Computed values

When a Hf atom (bonded to 1 H at 1.96 Å and 6 O at 2.00 to 2.42 Å; bonded to the added H; 0.4 Å into the amorphous HfO2 from the interface) at interstitial H (charge -1; 0.9 Å into the amorphous SiO2 from the interface) in a stack of amorphous HfO₂ on an amorphous SiO₂ substrate is calculated with PBEsol ΔSCF on HSE06 geometries (remark: atoms' shifts narrowly missed their lab check; one small model of the interface; the frozen core made Hf's shifts 21% too large in test molecules), the Hf 4f final-state shift, referenced to the mean peak position in the interior of the pristine amorphous HfO₂ is 0.05 eV.